Calculated properties

ordered Ge$_{0.25}$Si$_{0.75}$ (Fmm2) by GFN1-xTB (tight binding) → atomic volume 24 Å^3/atom
tetragonal BaTiO$_{3}$, (100) biaxial strain, ε = +0.8% by PBE+U → lowest ω$_{opt}$(Γ) (< 0 if imaginary) 33.01 cm^-1
ordered Ge$_{0.375}$Si$_{0.625}$ (Cmm2), uniaxially strained by +0.8% along [010] by Tersoff (force field) → lowest ω$_{opt}$(Γ) (< 0 if imaginary) 173.1 cm^-1
RhNiAl2 (P4/mmm), +1.2% uniaxial strain along [001] by DFT (PBE) → atomic volume 13 Å^3/atom
cubic PbTiO$_{3}$, at 5 gigapascals by DFT (PBE) (remark: without LO-TO splitting) → ω$_{max}$(Γ) 489 cm^-1; vs measured: PbTiO3 (tetragonal, P4mm) at ambient pressure: highest zone-centre phonon = 794 cm⁻¹ (single crystal, A1(LO3) mode, Raman)
GeSi$_{2}$ (Cm), uniaxially strained by -0.75% along [001] by DFT (PBE) → longest Si bond length in the first coordination shell 2.433 Å, mean strain normal to the load axis 0.187 %
Al$_{6}$P$_{2}$As$_{3}$Sb (Cm) by r2SCAN+D3(BJ) → calculated direct band gap 1.413 eV
Zn$_{2}$Cd$_{4}$SeTe$_{5}$ (Pmm2) by DFT (PBEsol) (remark: without LO-TO splitting) → ω$_{max}$(Γ) 187 cm^-1